Computed values

Compound; Symmetry; Case; Theory; Remark; Result
TaNiTe5; Cmcm; electrons; HSE06 + SOC; -; "highest power factor over relaxation time (600 K) 0.38 ×10¹⁰ W/(m K² s); highest power factor over relaxation time (900 K) 0.58 ×10¹⁰ W/(m K² s)"
rhombohedral InBi3S6; R3m, No. 160; p-type carriers; HSE06 + SOC; -; highest power factor over relaxation time (with a coefficient of at least 100 microvolt per K, 300 K) 3.5 ×10¹⁰ W/(m K² s)
hexagonal sodium diselenide; P6_3/mmc, No. 194; electrons in the conduction band; r2SCAN + SOC; The undoped crystal's own electrons and holes change the coefficient by 10 μV/K or more up to 10¹⁸ per cm³ at 900 K, and the second set's often at heavier doping and lower temperature too. Those values hang on the gap, and on giving electrons and holes the same relaxation time. r2SCAN usually makes a gap too narrow. HSE06 gives these bands a gap of 1.27 eV; highest power factor over relaxation time (with a coefficient of at least 100 microvolt per K, 900 K) 13 ×10¹⁰ W/(m K² s)
monoclinic Bi7O5F11; C2, No. 5; p-type carriers; r2SCAN + SOC; The holes are so heavy that they may hop rather than move in bands, which the calculation assumes; highest power factor over relaxation time (900 K) 8.8 ×10¹⁰ W/(m K² s)
monoclinic lutetium pyrogermanate; C2/m, No. 12; p-type carriers; HSE06 + SOC; -; "highest power factor over relaxation time (300 K) 13 ×10¹⁰ W/(m K² s); highest power factor over relaxation time (600 K) 21 ×10¹⁰ W/(m K² s); highest power factor over relaxation time (900 K) 23 ×10¹⁰ W/(m K² s)"
triclinic barium hexatitanate; P-1, No. 2; electrons in the conduction band; HSE06 + SOC; The electrons are so heavy that they may hop rather than move in bands, which the calculation assumes; "highest power factor over relaxation time (600 K) 13 ×10¹⁰ W/(m K² s); highest power factor over relaxation time (900 K) 13 ×10¹⁰ W/(m K² s)"
trigonal Sn5Bi2S8; P-3m1, No. 164; electrons in the conduction band; r2SCAN + SOC; The undoped crystal's own electrons and holes change the coefficient by 10 μV/K or more up to 10²⁰ per cm³ at 300 K, up to 10²⁰ at 600 K and up to 10²⁰ at 900 K, and the second set's often at heavier doping and lower temperature too. Those values, of which some even have their sign reversed, hang on the overlap, and on giving electrons and holes the same relaxation time. r2SCAN can close a real gap. HSE06 gives these bands no gap; "highest power factor over relaxation time (300 K) 3.9 ×10¹⁰ W/(m K² s); highest power factor over relaxation time (600 K) 9.7 ×10¹⁰ W/(m K² s); highest power factor over relaxation time (900 K) 15 ×10¹⁰ W/(m K² s)"
trigonal ordered Mg0.8Cd0.2Se; P3m1, No. 156; p-type carriers; HSE06 + SOC; -; "highest power factor over relaxation time (300 K) 1.9 ×10¹⁰ W/(m K² s); highest power factor over relaxation time (600 K) 6.0 ×10¹⁰ W/(m K² s); highest power factor over relaxation time (900 K) 11 ×10¹⁰ W/(m K² s)"
orthorhombic Ga2Sr3N4; Pnna, No. 52; p-type carriers; r2SCAN + SOC; -; highest power factor over relaxation time (600 K) 18 ×10¹⁰ W/(m K² s)
Ba3Bi2Te2S4; R-3m; holes; HSE06 + SOC; -; "highest power factor over relaxation time (300 K) 1.9 ×10¹⁰ W/(m K² s); highest power factor over relaxation time (600 K) 3.3 ×10¹⁰ W/(m K² s); highest power factor over relaxation time (900 K) 4.2 ×10¹⁰ W/(m K² s)"
pyrochlore-type In2Pd2O7; -; p-type carriers; HSE06 + SOC; -; "highest power factor over relaxation time (300 K) 18 ×10¹⁰ W/(m K² s); highest power factor over relaxation time (600 K) 37 ×10¹⁰ W/(m K² s); highest power factor over relaxation time (900 K) 44 ×10¹⁰ W/(m K² s)"
orthorhombic Al2BaSe4; Cccm, No. 66; electrons in the conduction band; r2SCAN + SOC; -; "highest power factor over relaxation time (600 K) 16 ×10¹⁰ W/(m K² s); highest power factor over relaxation time (900 K) 26 ×10¹⁰ W/(m K² s)"